Simulation summary

Task: estimate the LDA result for ScBi2GaO6 (space group R-3) ((0001) plane strained biaxially by -3%, remaining dimensions unchanged).
Answer: mean electron effective mass 0.41 electron masses

Q: What does r2SCAN+rVV10 give for Mg2Pd3O8 (space group P6_3mc) (remark: doubtful: the k-points may have missed a band edge, or a crossing of bands)?
A: The mean electron effective mass is 1.30 electron masses.

Q: What does GGA-PBE give for PbSrHf2O6 (space group Pmm2) (remark: doubtful)?
A: The mean electron effective mass is 1.06 electron masses.

Q: What does GGA-PBE give for NaAlTe2 (space group I4/mcm) ((001) plane strained biaxially by -1.5%)?
A: The mean electron effective mass is 0.28 electron masses.

Q: What does GGA-PBE give for MgInAlO4 (space group R3m) (uniaxial [1-100] strain of +2%)?
A: The mean electron effective mass is 0.30 electron masses.

Task: estimate the r²SCAN result for In3AlB2N6 (space group Cm) (using the Ga3AlB2N6 cell parameters).
Answer: mean electron effective mass 0.40 electron masses

Q: What does LAK give for InNO3 (space group R3m) (remark: doubtful)?
A: The mean electron effective mass is 1.61 electron masses.

Task: estimate the PBE+D3(BJ) result for Zn2Sc2S5 (space group P-3m1).
Answer: mean electron effective mass 0.39 electron masses

Q: What does GGA-PBEsol give for ScGaAl2N4 (space group Cm)?
A: The mean electron effective mass is 0.29 electron masses.

Q: What does r²SCAN give for In2YAlN4 (space group Ama2)?
A: The mean electron effective mass is 0.16 electron masses.

Q: What does GGA-PBE give for LiScBi2O7 (space group C2)?
A: The mean electron effective mass is 0.50 electron masses.

Task: estimate the GGA-PBE result for a free-standing 2D crystal of ZrTiSn2S8 (under an in-plane biaxial strain of +2%) (remark: doubtful: the gap is so narrow that the bands may be inverted).
Answer: mean electron effective mass 0.50 electron masses

Q: What does LDA give for KLiTaNbO6 (space group R3) (remark: doubtful)?
A: The mean electron effective mass is 2.71 electron masses.

Q: What does GGA-PBEsol give for TiO2 (titania) (space group P4_2/nmc) (using the HfO2 cell parameters)?
A: The mean electron effective mass is 0.68 electron masses.
In the lab, unstrained TiO2 (anatase, I41/amd) shows an electron mass of 1 m_e (approximate).

Q: What does LDA give for Ba4HfZr3O12 (space group Im-3m) ((001) plane strained biaxially by -1%)?
A: The mean electron effective mass is 0.45 electron masses.

Q: What does GGA-PBEsol give for a free-standing 2D crystal of As2Se3 (arsenic(III) selenide)?
A: The mean electron effective mass is 0.93 electron masses.